Calculated properties

crystal  case  functional  remark  result
Si0.5Ge0.5(100), with OH on each dimer's Si and H on its Ge, on alternate sides of the row  reaction O-H* + SiMe3(NMe2) → O-SiMe3* + HNMe2 (SiMe3(NMe2) = (dimethylamino)trimethylsilane), cell footprint 1.22 nm²  HSE06-D3(BJ)//r2SCAN+rVV10  not checked against measurements; one random arrangement of the alloy  reaction energy to the adsorbed products, relative to the separated reactants -1.45 eV; reaction energy from the separated reactants to the separated products -1.10 eV; desorption energy of the gaseous by-product 0.35 eV
amorphous SiO2 with 4.1 OH per nm²  reaction O-[C4H12NSi]* + MoOF4 → O-MoOF3* + [C4H12NSi]F at a full inhibitor layer of bis(dimethylamino)dimethylsilane (bound by SiMe2(NMe2)2 + H* → SiC4H12N* + C2H7N; 2.1 per nm²), less one molecule per cell,, 1.45 nm² cell  HSE06-D3(BJ)//r2SCAN+rVV10  not checked against measurements; one patch of a glass that a learned potential made; the reference layer relaxed to a lower form; the slab has a lower form  reaction energy to the adsorbed products, relative to the separated reactants -0.98 eV; reaction energy from the separated reactants to the separated products -0.09 eV
HCO(a) → CH(a) + O(a) on the Rh(211) facet  -  RPBE//rev-vdW-DF2  not checked against measurements  reaction energy with each species adsorbed separately -0.50 eV
hydroxylated m-ZrO2(-111) with 4.5 bridging OH/nm²  reaction AcOH → OAc* + H* (by O-H scission; AcOH = acetic acid), cell footprint 1.33 nm²  HSE06-D3(BJ)//r2SCAN+rVV10  not checked against measurements  reaction energy to the adsorbed products, relative to the separated reactants -1.54 eV
HN(CH3)2* → N(CH3)2* + H* step on the Al-terminated γ-TiAl(110) slab  -  r2SCAN+rVV10//rev-vdW-DF2  not checked against measurements; the slab's lower magnetic state isn't used  reaction energy with each species adsorbed separately -0.34 eV
fragmentation of adsorbed SiH3SiH2SiH2 into SiH2SiH2 and SiH3 adspecies on Si-terminated Mo5Si3(110)  -  RPBE//rev-vdW-DF2  not checked against measurements; a bond is so stretched that an adsorbate may be little more than its pieces  reaction energy with each species adsorbed separately -1.12 eV
the reaction Mo(CH3NCH2)(N(CH3)2)3* → Mo(N(CH3)2)3* + CH3NCH2* on Mo(321)  -  rev-vdW-DF2  this method puts whole depositions too far uphill  reaction energy with each species adsorbed separately -1.80 eV
SiN(C(CH3)(NCH3))(CH3)* + H* formation from SiHN(C(CH3)(NCH3))(CH3)* on (111)-oriented, Ni/Si-terminated NiSi  -  optB88-vdW//rev-vdW-DF2  not checked against measurements; the surface itself rearranges  reaction energy with each species adsorbed separately -0.64 eV
bare Ru(0001) surface  reaction Ru(tmm)(CO)3 → C7H5O3Ru* + H* (by C-H scission; Ru(tmm)(CO)3 = tricarbonyl(trimethylenemethane)ruthenium), cell footprint 1.01 nm²  r2SCAN+rVV10  not checked against measurements  reaction energy to the adsorbed products, relative to the separated reactants -4.23 eV
Ni(CH3N(CH3)CH2CHN(CH3)CH3)Cl2* → NiCl2* + CH3N(CH3)CH2CHN(CH3)CH3* on the Al/Ni-terminated NiAl(110) surface  -  optB88-vdW//rev-vdW-DF2  this method puts whole depositions too far uphill  reaction energy with each species adsorbed separately -0.04 eV
SiF3I(a) → SiF2I(a) + F(a) step on the C49-TiSi2(021) slab terminated by Si (bulk cell with a < c < b)  -  rev-vdW-DF2  not checked against measurements; a pose with a barely broken bond is lower  reaction energy with each species adsorbed separately -0.56 eV
the reaction C2* → 2 C* on Cu(111)  -  optB88-vdW//rev-vdW-DF2  not checked against measurements  reaction energy with each species adsorbed separately 3.19 eV